Q: What does optB88-vdW give for Si_As in Li4BaAs2 (R-3m, No. 166) (1 of 14 replaced) (remark: doubtful: it includes the strain energy of another functional's geometry)?
A: The substitutional energy is 2.8 eV.